First-principles data

crystal, symmetry, method, "resistivity × MFP, worst axis [×10⁻¹⁶ Ω m²]", current spin polarization [%]
Al1 Fe1 Nb1, No. 38, r2SCAN meta-GGA, 28.0, 23